r2SCAN gives a (011)-oriented orthorhombic YPt<sub>3</sub>Cu<sub>6</sub>Au<sub>3</sub> surface [Imm2, No. 44] a surface energy γ of 1.4 J/m^2.

r2SCAN+rVV10 gives a (010)-oriented triclinic RbAgTe surface [P-1, No. 2] a surface energy γ of 0.3 J/m^2.

r2SCAN gives the (112) surface of Cu3Al [I4/mmm] a surface energy γ of 1.5 J/m^2.

r2SCAN predicts that a (116)-oriented tetragonal V<sub>3</sub>Re<sub>2</sub>Os<sub>2</sub>Al surface [I4/mmm, No. 139] has a surface energy γ of 3.4 J/m^2.

r2SCAN predicts that the (10-1) surface of K15Sc7Ir8O30 [Cm] (remark: may be polar) has a surface energy γ of 1.1 J/m^2.

r2SCAN+rVV10 predicts that the (021) surface of CrMnSi2 [P21] has a surface energy γ of 2.3 J/m^2.

r2SCAN+rVV10 predicts that the (0001) surface of beta-InSe [P63/mmc] has a surface energy γ of 0.1 J/m^2.

r2SCAN gives a (001)-oriented orthorhombic BaNb<sub>2</sub>MoO<sub>6</sub> surface [Cmcm, No. 63] (remark: may be polar) a surface energy γ of 1.4 J/m^2.

r2SCAN gives the (001) surface of LiCu3 [Pmmn] a surface energy γ of 1.1 J/m^2.

r2SCAN gives a (010)-oriented orthorhombic Zn<sub>2</sub>Br<sub>2</sub>ClF surface [Cmc2<sub>1</sub>, No. 36] a surface energy γ of 0.0 J/m^2.

r2SCAN gives a (11-1)-oriented monoclinic ordered Hf<sub>0.5</sub>Zr<sub>0.5</sub>O<sub>2</sub> surface [P2<sub>1</sub>, No. 4] a surface energy γ of 1.2 J/m^2.

LDA predicts that a (001)-oriented triclinic ordered Cd<sub>0.25</sub>Zn<sub>0.75</sub>In<sub>0.5</sub>Al<sub>0.5</sub>AsS surface [P1, No. 1] has a surface energy γ of 0.6 J/m^2.

r2SCAN gives a (110)-oriented Ho<sub>2</sub>V<sub>2</sub>O<sub>7</sub> pyrochlore surface a surface energy γ of 1.0 J/m^2.

r2SCAN gives a (001)-oriented orthorhombic Ag<sub>5</sub>Ga<sub>6</sub>O<sub>12</sub> surface [Pmmn, No. 59] a surface energy γ of 0.8 J/m^2.

r2SCAN gives a (0001)-oriented trigonal NiPt surface [P3m1, No. 156] a surface energy γ of 1.1 J/m^2.

r2SCAN predicts that a (021)-oriented monoclinic AlIrTa<sub>2</sub>O<sub>8</sub> surface [P2, No. 3] (remark: may be polar) has a surface energy γ of 1.7 J/m^2.

r2SCAN gives a (0001)-oriented trigonal Ti<sub>2</sub>TaC<sub>2</sub>As<sub>2</sub> surface [P-3m1, No. 164] a surface energy γ of 0.1 J/m^2.

r2SCAN gives a (111)-oriented tetragonal ordered Mg<sub>0.5</sub>Cd<sub>0.5</sub>S surface [I-42d, No. 122] a surface energy γ of 0.5 J/m^2.

r2SCAN+rVV10 predicts that a (111)-oriented half-Heusler ScNiSb surface (treated as non-magnetic) (remark: may be polar) has a surface energy γ of 2.0 J/m^2.

r2SCAN predicts that a (20-21)-oriented hexagonal LiBa<sub>3</sub>SiTe<sub>4</sub>I<sub>3</sub> surface [P6<sub>3</sub>, No. 173] has a surface energy γ of 0.3 J/m^2.

PBEsol predicts that a (001)-oriented B31 NiSi surface (treated as non-magnetic) has a surface energy γ of 2.0 J/m^2.

r2SCAN gives a (010)-oriented monoclinic SrMgSi<sub>2</sub>O<sub>6</sub> surface [C2/c, No. 15] a surface energy γ of 1.0 J/m^2.

r2SCAN predicts that a (110)-oriented triclinic Cd<sub>27</sub>Be<sub>6</sub>Ga<sub>2</sub>S<sub>35</sub> surface [P1, No. 1] has a surface energy γ of 0.6 J/m^2.

r2SCAN gives a (211)-oriented A15 Zr<sub>3</sub>Sn surface [Pm-3n, No. 223] a surface energy γ of 1.5 J/m^2.